First-principles data

crystal; symmetry; case; theory; remark; result
paratellurite (tellurium(IV) oxide); -; Ba_Te; DFT (r2SCAN); -; "Bader charge of the Ba atom in charge state 0 1.65 e; Bader charge of the Ba atom in charge state -2 1.62 e"
SiO2(101)-supported In_4 (α-cristobalite phase, 2.4 –OSiMe3 and 2.4 –OH per nm² of surface); -; without surface reaction; rev-vdW-DF2; "the same calculation in r2SCAN+rVV10 missed its lab check; may include a change of the surface itself; an atom lies within the surface; the flat form isn't level"; E(heaped or upright) − E(flat-lying) -0.12 eV
the reaction CH2CHCH2* + O* → CH2CHCH* + OH* on Pt(111); -; -; rev-vdW-DF2; not checked against measurements; reaction energy E_rxn, non-interacting separate adsorbates 0.16 eV
sinoite (disilicon dinitride oxide); -; Fe_Si, total spin moment of 5 μB in the -1 charge state and 4 μB in the -2 charge state; hybrid DFT (HSE06); such values missed their lab check; "luminescence band width at 0 K for capture of an electron by the defect with charge -1 0.55 eV; photoluminescence linewidth at 0 K for recombination of a valence-band hole with the defect in charge state -2 0.56 eV"
ZrN (zirconium(III) nitride); Fm-3m; freestanding 1.78-nm-thick (110)-oriented thin film, 11-atomic-layer film with current flowing along [001] at 300 K; PBEsol on rescaled r²SCAN geometries; not checked against measurements; "ballistic Landauer conductance per unit width at μ − EF = -0.2 eV 18.2 G₀/nm; ballistic Landauer conductance per unit width at μ − EF = -0.1 eV 18.9 G₀/nm; ballistic Landauer conductance per unit width at μ − EF = +0.1 eV 20.5 G₀/nm; ballistic Landauer conductance per unit width at μ − EF = +0.2 eV 20.8 G₀/nm"
reaction SiH3CH3* → CH3* + SiH3* on Ru/Si-terminated CsCl-type RuSi(110) precovered with 2.1 tmm per nm²; -; 0.97 nm² cell, tmm: trimethylenemethane; harmonic transition-state theory on rev-vdW-DF2; "this method missed its lab check on clean surfaces' barriers; the surface itself rearranges"; "base-10 logarithm of the per-site reverse rate constant in s⁻¹ at 300 °C and unit coverages -2.6; log10 of the reactive uptake coefficient at 300 °C, excluding site blocking by the layer -8.9"
α-aluminium oxide; -; Zn_Al–Zr_Al pair, lowest-energy configuration for each charge state; hybrid DFT (HSE06); "the supercell may bias an open shell's anisotropy; not checked against measurements"; "formation enthalpy change ΔHf of the defect (q = -1, EF = E_VBM) at -1.5% hydrostatic volumetric strain 439 meV; formation enthalpy change ΔHf of the defect (q = -1, EF = E_VBM) at +1.5% hydrostatic volumetric strain -429 meV; ΔE_form (-2% biaxial strain, (001) plane, q = -1, EF at VBM) 903 meV; ΔE_form (+2% biaxial strain, (001) plane, q = -1, EF at VBM) -1111 meV; E_form(ε = -1%) − E_form(ε = 0), uniaxial σ ∥ [100], q = -1, EF = EV, lowest-energy orientation 140 meV; E_form(ε = +1%) − E_form(ε = 0), uniaxial σ ∥ [100], q = -1, EF = EV, lowest-energy orientation -223 meV"
Rh (metallic rhodium); Fm-3m; random substitution of rhodium by niobium, N_defects/N_sites = 2.9/100, static ions, directional average; PBEsol + Kubo-Greenwood; -; "residual resistivity ρ0 7.4 μΩ-cm; specific residual resistivity of the defects ρ0/c 2.6 μΩ cm per % of sites"
amorphous phase of GeS2; -; one CH4 molecule, energetically preferred site in one glass model, centered 2.98 Å from the nearest atom of the unperturbed network, closest approach H–S at 2.77 Å, guest at rest; r²SCAN+rVV10; a learned potential made the glass; "highest harmonic vibrational wavenumber of the guest in the rigid glass 3150 1/cm; 2nd highest harmonic frequency of the guest (host atoms fixed) 3120 1/cm; 3rd highest guest harmonic frequency in the frozen-host approximation 3110 1/cm; ω_harm of the guest (4th highest mode, fixed host) 3000 1/cm; ω_harm of the guest (5th highest mode, fixed host) 1540 1/cm; ω_harm of the guest (6th highest mode, fixed host) 1530 1/cm"
hydrogenated amorphous carbon with 36 atomic percent hydrogen (simulated as C96H54); -; reaction C-C + HBr → C-Br + H-C of one molecule with one C-C bond, FS, typical 1.58 Å C–C bond with attacked C (2 H, 2 C) and leaving C (1 H, 3 C, angles to the bond 101°, 106°, 113°); r²SCAN+rVV10; the glass is a bond-switching model; "Bader effective charge of the C being attacked -0.03 e; Bader charge q(C) of the leaving atom 0.00 e; net atomic charge of the molecule's Br from Bader analysis -0.17 e; QTAIM charge of the transferred H atom 0.02 e"
amorphous In-Ga-Zn oxide (In:Ga:Zn = 3:2:1); -; Ga atom (bonded to 5 O at 1.86 to 2.20 Å), defect-free, quenched sample 8; LAK on r²SCAN geometries; "such values missed their lab check; a learned potential made the glass; the sign means little, as η is near 1"; ⁷¹Ga quadrupole coupling constant (C_Q) 3.3 MHz
monoclinic hafnium dioxide; -; Nb_Hf–Sc_Hf pair, lowest-energy configuration for each charge state; DD-r²SCAN; "the supercell may bias an open shell's anisotropy; not checked against measurements"; "rate of change of the formation energy with equibiaxial tensile strain in (001), charge +1, Fermi level at the top of the valence band 74 meV/%; dE_f/dε (uniaxial stress ∥ [100], tensile ε > 0, q = +1, EF = E_VBM) 29 meV/%"